Computed values

We ran r2SCAN meta-GGA on orthorhombic Sc3Pt4Ge4 (space group Immm) and found that its total magnetic moment per atom is 0.0 Bohr magnetons per atom.
When monoclinic Li5Co2MnO8 (space group C2/m) is calculated with r2SCAN+U, the maximum magnetic moment on an individual atom is 2.61 μ_B, the μ_0M is 0.00 T and the E(lowest non-FM order) − E(FM) is -3 meV per magnetic atom.